Calculated properties

HfZrO4 (Pc), Cr on Hf's site, polar orthorhombic phase, Hf and Zr in alternate (001) planes, charge +1, spin 1/2, about C1 symmetry, nucleus: O with 2 Zr at 2.12 to 2.39 Å, 1 Cr at 2.13 Å and 1 Hf at 2.26 Å, 2.13 Å from the atom with the most spin; HSE06 (remark: may be spin-contaminated); isotropic hyperfine interaction with the oxygen-17 nucleus: 2.39 MHz; anisotropic ¹⁷O hyperfine coupling constant b (A∥ = a + 2b): 2.74 MHz; eQV_zz/h at the ¹⁷O nucleus: -2.46 MHz; EFG asymmetry (V<sub>xx</sub> − V<sub>yy</sub>)/V<sub>zz</sub>: 0.47; spin density integrated over the atom's Voronoi cell: -0.002 electrons; net p-electron spin within the atom's projector augmented-wave sphere: -0.007 electrons
wurtzite GaN (P63mc), Mn on Ga's site next to Sc on Ga's site, charge +2, spin 1, about Cs symmetry, nucleus: Sc with 4 N at 2.04 to 2.14 Å, part of the defect, 3.18 Å from the atom with the most spin; DD-PBE0 on HSE06 geometries (remark: not checked against measurements); C<sub>Q</sub>(⁴⁵Sc): -10.7 MHz
bare a-HfO<sub>2</sub>, O atom (in C2H5O; bonded to C, and to Hf of the surface; accepting an H bond from O) of reacted EtOH (split into C2H5O (on Hf) and H (on O)), coverage 0.84 × 10¹⁴ cm⁻²; r²SCAN ΔSCF on r²SCAN+rVV10 geometries (remark: not checked against measurements; one small patch, and a learned potential made the glass; other products may be lower); O 1s XPS binding-energy shift relative to O bonded to H and C in gaseous ethanol: -2.37 eV; initial-state part of the O 1s shift (relative to O bonded to H and C in gaseous EtOH): 0.24 eV; final-state (screening) part of the O 1s shift (relative to O bonded to H and C in gaseous EtOH): -2.61 eV
HfF<sub>4</sub>(100) surface, reaction Hf* + 4 F* + en(g) → Hf vacancy + HfF4(en)(g) (en = ethylenediamine) at a top Hf atom (originally bonded to 6 F), simulation cell with a 1.52 nm² cross-section parallel to the surface; HSE06-D3(BJ)//r²SCAN+rVV10 (remark: not checked against measurements); overall reaction energy per removed atom: 1.35 eV
clean (111) surface of copper, F atom (bonded to Nb; F-Nb 1.89 Å; one of 4 alike) of intact adsorbed NbF5, coverage 1.14 × 10¹⁴ cm⁻²; PBEsol ΔSCF on r²SCAN+rVV10 geometries (remark: its lab check passed, but had no case like this); BE(F 1s) relative to the Fermi edge with single-line experimental calibration: 684.60 eV
gaseous La(tBu)2, name: bis(tert-butyl)lanthanum; ωB97M-V//ωB97X-D3(BJ) (remark: not checked against measurements); first adiabatic ionization energy: 4.42 eV
bond cleavage in CH<sub>3</sub>OH* yielding CH<sub>3</sub>O* and H* on the (111) facet of Rh after preadsorption of 1.9 C5H4Et per nm², 1.57 nm² of surface per periodic cell; harmonic transition-state theory on r²SCAN+rVV10//rev-vdW-DF2 (remark: the same calculation in rev-vdW-DF2 missed its lab check on clean surfaces' barriers; the slab's lower magnetic state isn't used); base-10 logarithm of the forward reaction rate constant in s⁻¹ at 200 °C: 6.1; base-10 logarithm of the forward reaction rate constant in s⁻¹ at 300 °C: 7.1; base-10 logarithm of the forward reaction rate constant in s⁻¹ at 400 °C: 7.8; log10 of the reverse rate constant in s⁻¹ at 300 °C, per site at unit coverages: 5.5
SiO2 on the polar faces of 4H-SiC (model 2), C dangling bond (backed by three Si, a C adatom over a second-layer C) with added H (charge +2; 0.5 Å into the amorphous SiO2 from the interface at the Si face (0001) of 4H-SiC; nearest its centre are C at 0.5 Å, H at 0.5 Å and C at 2.0 Å) in a stack; PBEsol on HSE06 geometries (remark: atoms' shifts narrowly missed their lab check; one small model of the interface; the defect has rebonded away from its first site); defect-induced initial-state Si 2p CLS of a single atom at 3.7 Å from the centre of the defect: 0.79 eV; defect-induced initial-state Si 2p CLS of a single atom at 3.8 Å from the centre of the defect: 0.66 eV; defect-induced initial-state Si 2p CLS of a single atom at 3.9 Å from the centre of the defect: 2.25 eV
gaseous SiHEt2, name: diethylhydridosilicon; G0W0@ωB97X-D3(BJ)//ωB97X-D3(BJ) (remark: not checked against measurements); E<sub>B</sub> of occupied level 7 (numbered from the HOMO, degenerate levels grouped): 14.2 eV; E<sub>B</sub> of occupied level 8 (numbered from the HOMO, degenerate levels grouped): 14.6 eV; E<sub>B</sub> of occupied level 9 (numbered from the HOMO, degenerate levels grouped): 15.3 eV; E<sub>B</sub> of occupied level 10 (numbered from the HOMO, degenerate levels grouped): 15.7 eV; E<sub>B</sub> of occupied level 11 (numbered from the HOMO, degenerate levels grouped): 16.1 eV; E<sub>B</sub> of occupied level 12 (numbered from the HOMO, degenerate levels grouped): 16.5 eV
aqueous reaction in which HO<sub>2</sub>⁻, keeping its O-O bond, cleaves the Ti-N bond of Ti(OH)<sub>3</sub>-NHTi(OH)<sub>3</sub>, modelling the oxidized surface of a nitride of Ti, alternative path (not the lowest found) with the incoming ligand adding to the metal first, 3 extra explicit waters, 1 M etchant; PBE0-D3(BJ)/SMD//B3LYP-D4 (remark: this method missed its lab check; the metal has fewer neighbors than in many solids, so may react far more easily than its film; the metal may hold too few waters; ωB97M-V's barriers on metals are below measured ones; forms with a further bridge, which can be much lower, were left out); largest free energy barrier at 25 °C measured from the reactants or any preceding minimum: 23.6 kJ/mol
interstitial Cl near the interface of amorphous Al2O3 on amorphous InGa3Zn2O8, 1.3 Å into the amorphous InGa3Zn2O8 from interface 2, bonded to 1 Ga + 1 In + 1 Zn at charge +1, bonded to 1 Ga + 1 Zn at charge -1; TASK (remark: one site in one model; one charge is only metastable; the glass itself may hold the carrier; includes a wider rearrangement of the stack; the defect moves or rebonds away from this site; the same calculation in HSE06 missed its lab check); (0/-1) charge transition level above the VBM of amorphous InGa<sub>3</sub>Zn<sub>2</sub>O<sub>8</sub>: -0.01 eV
amorphous In-Ga-Zn oxide (In:Ga:Zn = 1:3:2), O atom (bonded to 3 Ga; 2.85 Å from the defect) at an O vacancy with one H 3.8 Å away (charge -1; as H on metal; the missing O was bonded to 3 Ga; the metals nearest to the vacant site are Ga at 1.4 Å, In at 2.1 Å, Zn at 2.4 Å, Ga at 3.3 Å and Ga at 3.4 Å); LAK on r²SCAN geometries (remark: such values missed their lab check; a learned potential made the glass; metals trap two of the electrons, and in HSE06 such forms are almost never as stable as charge +1); ¹⁷O QCC (C_Q): 5.19 MHz